Computed values

According to r²SCAN + T-matrix and Boltzmann transport, Al_i in 4H-SiC (4H host, orientation-averaged, defect in the +3 charge state, scattering by free electrons and holes omitted) (remark: this method missed its lab check on dopants that give free carriers; the defect's scattering is probably a little low) has a threshold defect concentration (lowering the lattice thermal conductivity at 300 K by 10%) of 9.4e+18 cm⁻³ and a threshold defect concentration (lowering the lattice thermal conductivity at 300 K by 50%) of 2.2e+20 cm⁻³.